Computed values

tetragonal Zn4CsAs3 [P4/mmm, No. 123]; r2SCAN; in-plane (ab) hole effective mass 0.33 m_e; hole mass parallel to the c-axis 3.4 m_e
monoclinic CaCo4Te4O12Cl2 [C2/c, No. 15]; r2SCAN+U+rVV10; hole effective mass along [101] 4.5 m_e; m*_h,b 5.5 m_e
tetragonal PaBaRbS4 [I4mm, No. 107]; r2SCAN+rVV10; in-plane (ab) hole effective mass 1.2 m_e; hole mass parallel to the c-axis 0.66 m_e
monoclinic ScY2K3S6 [C2/m, No. 12]; r2SCAN+rVV10; hole effective mass along the a axis 0.61 m_e; m*_h,b 0.61 m_e; hole effective mass perpendicular to the ab plane 4.0 m_e
rhombohedral Np3AgRb2O12 [R-3m, No. 166]; r2SCAN; in-plane (ab) hole effective mass 8.8 m_e; hole mass parallel to the c-axis 11 m_e
CaLa2Te4 [P2/m]; r2SCAN+rVV10; effective hole mass along a direction tilted 10° from the normal to the b–c plane 0.54 m_e; effective mass of holes at 10° to the c-axis 1.8 m_e; m*_h,b 2.4 m_e
trigonal RbGaSe2O8 [P-3, No. 147]; r2SCAN; in-plane (ab) hole effective mass 4.6 m_e; hole mass parallel to the c-axis 2.9 m_e
orthorhombic PtK2As2 [Cmcm, No. 63]; r2SCAN+rVV10; hole mass parallel to the c-axis 0.16 m_e; m*_h,b 12 m_e; hole effective mass along the a axis 16 m_e
rhombohedral Np3LiRb2O12 [R-3m, No. 166]; r2SCAN; in-plane (ab) hole effective mass 4.5 m_e; hole mass parallel to the c-axis 3.7 m_e
monoclinic TiCe2Li3Se6 [C2/m, No. 12]; r2SCAN; m*_h,b 18 m_e
monoclinic UYRb2Te4 [P2/m, No. 10]; r2SCAN+rVV10; m*_h,b 1.1 m_e
NiBrCl [Pmn21]; r2SCAN+U+rVV10; hole effective mass along the a axis 0.44 m_e; m*_h,b 14 m_e
MnV2O6 [P-31m]; r2SCAN+U; in-plane (ab) hole effective mass 3.4 m_e; hole mass parallel to the c-axis 3.6 m_e
C15H10N4O2 [P-1]; r2SCAN+rVV10; hole effective mass along [1−10] 1.9 m_e; hole effective mass at 15° from [10−1] 46 m_e
trigonal NdSrIO6 [P-31c, No. 163]; r2SCAN; in-plane (ab) hole effective mass 7.2 m_e; hole mass parallel to the c-axis 7.0 m_e
monoclinic RbC2N3 [P2_1/c, No. 14]; r2SCAN; hole effective mass along the a axis 4.8 m_e
rhombohedral Mg5Li3GeSb3 [R3m, No. 160]; r2SCAN; in-plane (ab) hole effective mass 0.44 m_e; hole mass parallel to the c-axis 3.4 m_e
Cu-MOF-74 (C8H2Cu2O6); r2SCAN+rVV10; in-plane (ab) hole effective mass 1.6 m_e; hole mass parallel to the c-axis 7.6 m_e
monoclinic C12H8Ca2O6 [P2_1/c, No. 14]; r2SCAN+rVV10; m*_h,b 3.3 m_e; hole mass parallel to the c-axis 3.7 m_e
tetragonal NpI4Cl [I4/m, No. 87]; r2SCAN+rVV10; in-plane (ab) hole effective mass 7.4 m_e; hole mass parallel to the c-axis 3.3 m_e
tetragonal TaCl4F [I-4, No. 82]; r2SCAN+rVV10; in-plane (ab) hole effective mass 31 m_e; hole mass parallel to the c-axis 38 m_e
monoclinic Li5CuP2O8 [Pm, No. 6]; r2SCAN; effective hole mass along a direction tilted 5° from the normal to the b–c plane 3.4 m_e; m*_h,b 5.5 m_e; effective mass of holes at 5° to the c-axis 43 m_e
triclinic BaMoB2O6 [P-1, No. 2]; r2SCAN+U; hole effective mass at 9° from the b axis 2.8 m_e; effective hole mass along a direction tilted 9° from the normal to the b–c plane 7.8 m_e; effective mass of holes at 2° to the c-axis 36 m_e
orthorhombic Li8Sb2Po [Immm, No. 71]; r2SCAN; hole effective mass along the a axis 0.22 m_e; m*_h,b 0.63 m_e; hole mass parallel to the c-axis 9.8 m_e